CH3CHOH adsorbed on the Rh(111) surface
functional: rev-vdW-DF2
net charge of the adsorbed species by Bader analysis: -0.05 e
change in work function due to adsorption of one adsorbate per 1.01 nm²: -0.65 eV
maximum harmonic vibrational wavenumber of the adsorbate: 3492 cm-1

InCl3 adsorbed on TiN(111), with a full layer of NH in the places of the next N, coverage 1.08 per nm², intact
functional: r2SCAN+rVV10
remark: an idealized termination
net charge of the adsorbed species by Bader partitioning: -0.21 e
change in work function on adsorption (ΔΦ): 2.86 eV